Computed values

Calculations on an O atom (neighbours Ga at 1.85 Å (which has 4 O), In at 2.11 Å (4 O), In at 2.12 Å (5 O); 3.86 Å from the defect) at an O vacancy holding one H (charge +1; as H on metal; the missing O was bonded to 2 In and 1 Ga; nearest metals In at 2.0 Å, In at 2.2 Å, Ga at 2.9 Å, Ga at 3.1 Å and Zn at 3.2 Å) in low-density a-InGaZnO4 (ρ = 5.53 g/cm³) with DFT (r2SCAN) (remark: such values missed their lab check; a learned potential made the glass) yield a ¹⁷O quadrupole coupling C_Q (eQV_zz/h) of 4.22 MHz and an electric field gradient asymmetry parameter of 0.42.